DFT results

Formula & Theory & Work per unit area to separate the interface into two free surfaces [J m-2] & Minimum distance across the interface d$_{min}$ [Å] & Contact potential difference Φ(Sb$_2$Te) − Φ(Mo$_3$Si) [eV] \\
\hline
cubic Mo$_3$Si(111) with a trigonal Sb$_2$Te(0001) overlayer & r2SCAN+rVV10 & 2.76 & 2.71 & 0.75 \\